Calculated properties

Within HSE06 hybrid DFT, a substitutional La impurity at the Sr site (LaSr) in Sr3Pt [P312, trigonal] (sublattice concentration 1/18) is found to have a density of states N(E) averaged over approximately E_F ± 0.4 eV of 0.566 states/eV per atom.

Within r2SCAN+SOC, MgZrAu6 [C2/m, monoclinic] is found to have a density of states N(E) averaged over approximately E_F ± 0.4 eV of 0.347 states/eV per atom.

Within r2SCAN meta-GGA, a substitutional Sn impurity at the Al site (SnAl) (2-fold site) in BaNi2Al9 [P6/mmm, hexagonal] (sublattice concentration 1/18) is found to have a density of states N(E) averaged over approximately E_F ± 0.4 eV of 0.364 states/eV per atom.

Within optPBE-vdW, Ca2AgZn3Sn4 [C222] is found to have a density of states N(E) averaged over approximately E_F ± 0.4 eV of 0.250 states/eV per atom.

A neutral native Pd interstitial (Pd_i) in Pd5ZnP [P4/mmm, tetragonal] (supercell size: 28 atoms) was studied in DFT (PBEsol), where its density of states N(E) averaged over approximately E_F ± 0.4 eV equals 0.412 states/eV per atom.

Within DFT-LDA, a substitutional Se impurity at the As site (SeAs) (site 2 of 3) in In6As5Sb [P-1, triclinic] (sublattice concentration 1/10) is found to have a density of states N(E) averaged over approximately E_F ± 0.4 eV of 0.459 states/eV per atom.

Sc3In2Al [P4/mmm] was studied in HSE12, where its density of states N(E) averaged over approximately E_F ± 0.4 eV equals 0.505 states/eV per atom.

W2B (tungsten hemiboride) [I4/mcm, tetragonal] was studied in DFT (PBEsol), where its density of states N(E) averaged over approximately E_F ± 0.4 eV equals 0.542 states/eV per atom.

CoPt9Cu2 [P4/mmm, tetragonal] was studied in GAM, where its density of states N(E) averaged over approximately E_F ± 0.4 eV equals 1.070 states/eV per atom, its spin polarization around the Fermi energy equals -23.96 % and its max. atomic spin moment m_s equals 2.193 Bohr magnetons.

Within DFT (PBEsol), MnPt4CoNi3 [Imm2, orthorhombic] is found to have a density of states N(E) averaged over approximately E_F ± 0.4 eV of 1.202 states/eV per atom, a spin polarization around the Fermi energy of -27.92 %, a max. atomic spin moment m_s of 3.209 Bohr magnetons and an energy relative to the composition-weighted average of MnPt4Ni4 and MnPt4Co4 in their I4/mmm forms of 0.117 meV/atom.

Within DFT (PBEsol), a neutral missing Ba atom (VBa) in BaPt2P2 [I4/mmm, tetragonal] (supercell size: 25 atoms) is found to have a density of states N(E) averaged over approximately E_F ± 0.4 eV of 0.409 states/eV per atom.

A neutral missing F atom (VF) (site 3 of 3) in PdGaF6 [P-1, triclinic] (supercell size: 32 atoms) was studied in DFT (PBEsol), where its density of states N(E) averaged over approximately E_F ± 0.4 eV equals 0.369 states/eV per atom.

Within r2SCAN+D3(BJ)-ATM, W substituting for Hf in Hf2ZrTiN4 [R-3m] (1 in 8) is found to have a density of states N(E) averaged over approximately E_F ± 0.4 eV of 0.336 states/eV per atom.

Within r2SCAN meta-GGA, V3MoGe8 [Immm] is found to have a density of states N(E) averaged over approximately E_F ± 0.4 eV of 0.406 states/eV per atom and an energy relative to the composition-weighted average of MoGe2 and VGe2 in their I4/mmm forms of -2.123 meV/atom.

Pd on a lattice site (PdCu) (site 1 of 2) in Cu (copper) [C2/m, monoclinic] (sublattice concentration 1/27) was studied in DFT (PBEsol), where its density of states N(E) averaged over approximately E_F ± 0.4 eV equals 0.283 states/eV per atom.

Within optB88-vdW, a neutral missing Ga atom (VGa) in Sr6RhGa2 [P31m, trigonal] (supercell size: 27 atoms) is found to have a density of states N(E) averaged over approximately E_F ± 0.4 eV of 0.802 states/eV per atom.